First-principles data

Q: What does G0W0 from r²SCAN, before the exciton give for Be$_{15}$SiB$_{2}$C$_{6}$ (P-4m2, no. 115)?
A: The calculated G0W0 band gap without excitonic effects is 1.30 eV.

Q: What does G0W0 from r²SCAN, before the exciton give for CaPbO$_{3}$ (Pnma, no. 62)?
A: The calculated G0W0 band gap without excitonic effects is 1.93 eV.

Q: What does G0W0 from r²SCAN, before the exciton give for Lu$_{6}$CdSnO$_{12}$ (R3, no. 146)?
A: The calculated G0W0 band gap without excitonic effects is 5.33 eV.

Q: What does G0W0 from r²SCAN, before the exciton give for SiO$_{2}$ (Ia-3, no. 206)?
A: The calculated G0W0 band gap without excitonic effects is 9.86 eV.